First-principles data

Crystal & Symmetry & System & Theory & Remark & Result \\
\hline
Sr2NbN3 & C2/c & Ir substituting for Nb, 1 in 4 & HSE06 hybrid DFT & - & unit-cell parameter a 5.867 Å; b 11.21 Å; length of lattice vector c 12.63 Å; doped-site bond distance d$_{avg}$, averaged over the 4 nearest neighbours 1.923 Å; relative variation of the volume per atom -2.068 % \\
Ge6Si5C3 & Cm & N substituting for C (next to 4 Ge), 1 in 6 & r2SCAN+SOC & - & D(E) averaged from about 0.4 eV below to about 0.4 eV above E$_{F}$ 0.098 states/eV per atom \\
PuH$_{3}$ & P6$_{3}$/mmc, #194 & substitutional Hf impurity at the Pu site, site fraction 1/6 & DFT-LDA & - & D(E) averaged from about 0.4 eV below to about 0.4 eV above E$_{F}$ 1.159 states/eV per atom; spin polarisation near the Fermi level 93.17 %; M$_{tot}$ per cell 25.07 μB; maximum site-projected spin moment 3.997 μB \\
AlCu$_{2}$Ag(110) surface & P4mm, #99 & film thickness 6.5 Å & GAM & doubtful: the k-mesh, or the interpolation on it, may be too coarse & D(E) averaged from about 0.2 eV below to about 0.2 eV above E$_{F}$ 0.314 states/eV per atom \\